CeSnO4 (#123), m/n superlattice, m = 1, n = 1; r²SCAN; electron effective mass: 0.31 electron masses
BaLiCuO2 (#115), m/n superlattice, m = 2, n = 2; PBEsol; electron effective mass: 0.47 electron masses
KBaSb (#194); r²SCAN; electron effective mass: 0.32 electron masses
Hf2SiGeO8 (#119), m/n superlattice, m = 1, n = 1; r²SCAN; electron effective mass: 0.59 electron masses
Cs2CAs2 (#12); PBEsol (remark: doubtful); electron effective mass: 0.84 electron masses
LiNaTaNbSe6 (#8), m/n superlattice, m = 1, n = 1; AM05; electron effective mass: 0.76 electron masses
GeSSe (#12); rev-vdW-DF2; electron effective mass: 0.53 electron masses
Mg3ZnSe2Te2 (#25); r²SCAN+D4; electron effective mass: 0.21 electron masses